Crystal	Space group	System	Theory	Remark	Result
AlRu6Si	P4/mmm	-	PBEsol	-	average DOS within approximately ±0.2 eV of the Fermi level 1.594 states/eV per atom
ordered Ta0.5Nb0.5C	P-3m1	P = 8 GPa	LDA	doubtful	average DOS within approximately ±0.2 eV of the Fermi level 0.474 states/eV per atom
Ag2Ga2ScSr	P-3m1	+2.25% axial strain along [0001] at fixed cross-section	optB86b-vdW	-	average DOS within approximately ±0.2 eV of the Fermi level 0.555 states/eV per atom; total energy per atom referenced to zero strain 2.622 meV atom⁻¹; longitudinal stress in uniaxial tension (+) or compression (−) 1.901 GPa
AgBaGa3	I4mm	-	SCAN+rVV10	-	average DOS within approximately ±0.2 eV of the Fermi level 0.402 states/eV per atom
AgCrZr2	P4/mmm	-	LDA	-	average DOS within approximately ±0.2 eV of the Fermi level 1.017 states/eV per atom; average Fermi velocity 3.076 10⁵ m/s
ReSe2Te4Ti2	P3m1	-	r2SCAN+rVV10	-	average DOS within approximately ±0.2 eV of the Fermi level 0.475 states/eV per atom; spin polarisation near the Fermi level 43.87 %; largest local spin magnetic moment μ_spin 0.634 Bohr magnetons
La4PSnTe2	P2/m	-	PBEsol	-	average DOS within approximately ±0.2 eV of the Fermi level 0.390 states/eV per atom; G_Hill 32.46 GPa; Young's modulus E in the Hill approximation 82.63 GPa; VRH Poisson's ratio 0.273; longitudinal wave speed c_L in a polycrystal 4.059 km/s; v_t (polycrystal) 2.269 km/s
Y6Sc2O	Fm-3m	-	PBEsol	-	average DOS within approximately ±0.2 eV of the Fermi level 1.240 states/eV per atom; G_Hill 20.79 GPa; Young's modulus E in the Hill approximation 55.27 GPa; elastic modulus C11 65.77 GPa; elastic modulus C12 48.01 GPa; elastic modulus C44 36.30 GPa